Calculated properties

* CaSnTe2 in P4/mmm: DFT-PBEsol (remark: doubtful: the cell and its end members may not have kept one structure) mixing energy relative to SnTe and CaTe in the Fm-3m structure 22.73 meV/atom